Compound	Case	Method	Remark	Result
Si–N bond rupture upon H3PO4 attack on the silicon nitride model compound Si(NH2)2(OH)-NH2 in aqueous media	microsolvated by 3 extra waters, 1 mol/L etchant, associative route	LC-ωPBE-D3(BJ)/SMD//B3LYP-D4	this method missed its lab check; ωB97M-V's Si-N barriers are far below those from measured etch rates	activation free energy at 25 °C (largest rise from the reactants or any earlier minimum) 48.5 kJ/mol; per-bond log10 TST rate (rate in s⁻¹) for 1 M etchant at T = 25 °C 4.3
breaking of the Si-Ge bond in a cluster model of SiGe, SiH(SiH3)2-GeH3, on reaction with OH⁻ in the aqueous phase	microsolvated by 3 extra waters, 1 mol/L etchant, associative route	r2SCAN-D4/SMD//B3LYP-D4	this method missed its lab check; ωB97M-V's barriers for Ge and SiGe are far above those from measured etch rates	activation free energy at 25 °C (largest rise from the reactants or any earlier minimum) 59.2 kJ/mol; per-bond log10 TST rate (rate in s⁻¹) for 1 M etchant at T = 25 °C 2.4
Si-O bond breaking by acid hydrolysis (H3O⁺, aqueous) in the Si(OSiH3)2(CH3)-OSiH3 cluster model of a low-dielectric-constant organosilicate	microsolvated by 3 extra waters, 1 mol/L etchant, associative route	LC-ωPBE-D3(BJ)/SMD//B3LYP-D4	this method missed its lab check; probably too high, as the hydronium must stay beside the bond	activation free energy at 25 °C (largest rise from the reactants or any earlier minimum) 94.9 kJ/mol; per-bond log10 TST rate (rate in s⁻¹) for 1 M etchant at T = 25 °C -3.8
aqueous oxidation of the Si-Si bond of Si(GeH3)2(OH)-SiH3 (a cluster model of SiGe) by peracetic acid	explicit solvation by 3 extra waters, 1 molar etchant, oxidation in more than one elementary step	ωB97M-V/SMD//B3LYP-D4	this method missed its lab check	activation free energy at 25 °C (largest rise from the reactants or any earlier minimum) 90.9 kJ/mol; per-bond log10 TST rate (rate in s⁻¹) for 1 M etchant at T = 25 °C -3.1; log_10 of the second-order transition-state theory rate constant per bond in M⁻¹ s⁻¹ (25 °C, dilute limit) -3.1
reaction of the OH⁻ ion with GeH(SiH3)(OH)-H (a cluster model of SiGe) in water that breaks the Ge-H bond	microsolvated by 3 extra waters, 1 mol/L etchant, associative route	ωB97M-V/SMD//B3LYP-D4	this method missed its lab check; rough, as its top isn't a saddle; ωB97M-V's barriers for Ge and SiGe are far above those from measured etch rates	activation free energy at 25 °C (largest rise from the reactants or any earlier minimum) 99.6 kJ/mol; per-bond log10 TST rate (rate in s⁻¹) for 1 M etchant at T = 25 °C -4.7; log_10 of the second-order transition-state theory rate constant per bond in M⁻¹ s⁻¹ (25 °C, dilute limit) -4.7
F⁻-mediated splitting of Ge(OH)F2-OGe(OH)3 (GeO2 model cluster) at its Ge–O bond under aqueous conditions	associative alternative to the lowest reaction path identified, at 1 M etchant with 3 more explicit waters	PBE0-D3(BJ)/SMD//B3LYP-D4	this method missed its lab check	activation free energy at 25 °C (largest rise from the reactants or any earlier minimum) 38.2 kJ/mol
the aqueous cleavage of the Ge-O bond of GeCl2(OH)-OGeH3 (a cluster model of GeO2) by acid hydrolysis with H3O⁺	3 further explicit waters, etchant at 1 mol/L, associative path	LC-ωPBE-D3(BJ)/SMD//B3LYP-D4	this method missed its lab check	activation free energy at 25 °C (largest rise from the reactants or any earlier minimum) 62.5 kJ/mol; per-bond log10 TST rate (rate in s⁻¹) for 1 M etchant at T = 25 °C 1.8
the aqueous cleavage of the Si-O bond of Si(OSiH3)3-OH (a cluster model of SiO2) by NH2OH (by its O)	3 further explicit waters, etchant at 1 mol/L, associative path	LC-ωPBE-D3(BJ)/SMD//B3LYP-D4	this method missed its lab check	activation free energy at 25 °C (largest rise from the reactants or any earlier minimum) 82.7 kJ/mol; per-bond log10 TST rate (rate in s⁻¹) for 1 M etchant at T = 25 °C -1.7
hydrolytic Si–Br bond cleavage by aqueous acid (H3O⁺) in the SiH2(SiH3)–Br cluster model of halogen-etched Si	microsolvated by 3 extra waters, 1 mol/L etchant, associative route	ωB97M-V/SMD//B3LYP-D4	this method missed its lab check; rough, as its top isn't a saddle; probably too high, as the hydronium must stay beside the bond	activation free energy at 25 °C (largest rise from the reactants or any earlier minimum) 54.4 kJ/mol; per-bond log10 TST rate (rate in s⁻¹) for 1 M etchant at T = 25 °C 3.3; log_10 of the second-order transition-state theory rate constant per bond in M⁻¹ s⁻¹ (25 °C, dilute limit) 3.3
aqueous cleavage of the Si-O bond of Si(CH2Cl)(OH)2-OSiH3 (a cluster model of a low-k film or a silane's monolayer) by F⁻	microsolvated by 3 extra waters, 1 mol/L etchant, associative route	LC-ωPBE-D3(BJ)/SMD//B3LYP-D4	this method missed its lab check	activation free energy at 25 °C (largest rise from the reactants or any earlier minimum) 73.9 kJ/mol; per-bond log10 TST rate (rate in s⁻¹) for 1 M etchant at T = 25 °C -0.2
aqueous-phase reaction of HF2⁻/NH4⁺ with the low-k OSG model cluster Si(OSiH3)2(CH3)–OSiH3 that breaks the Si–O bond	3 more waters included explicitly, 1 mol dm⁻³ etchant with its components already associated, proceeds associatively	PBE0-D3(BJ)/SMD//B3LYP-D4	this method missed its lab check	activation free energy at 25 °C (largest rise from the reactants or any earlier minimum) 71.5 kJ/mol; log10(k_Eyring/s⁻¹) per bond at 25 °C with 1 mol/L pre-associated etchant 0.3
breaking of the Ta-O bond in a cluster model of Ta2O5, TaO(OH)2-OTaO(OH)2, on reaction with NH3 in the aqueous phase	3 extra explicit H2O, [etchant] = 1 M, incoming ligand coordinates to the metal first	ωB97M-V/SMD//B3LYP-D4	this method missed its lab check; the metal has fewer neighbors than in many solids, so may react far more easily than its film; the metal may hold too few waters; ωB97M-V's barriers on metals are below measured ones; forms with a further bridge, which can be much lower, were left out	activation free energy at 25 °C (largest rise from the reactants or any earlier minimum) 67.4 kJ/mol; per-bond log10 TST rate (rate in s⁻¹) for 1 M etchant at T = 25 °C 1.0